First-principles data

PBEsol on HSE06 geometries predicts that a pair made of a Li-on-Zn substitution and a vacancy on the Zn sublattice in zincite (ZnO) (charge -1, spin 1, about C1 symmetry, nucleus: Zn with 4 O at 1.95 to 1.97 Å, 1.97 Å from the atom with the most spin, the lower in isotropic coupling's size of 2 such) has a C_Q(⁶⁷Zn) of 3.62 MHz and a net spin within the atom's Voronoi cell of 0.021 electrons.